Simulation summary

SrLaAgTe3 in Pnma / r²SCAN+rVV10 / energy separation between the two highest valence bands 0.00 eV
NaZnInCl6 in P-31c / r²SCAN+rVV10 / energy separation between the two highest valence bands 0.00 eV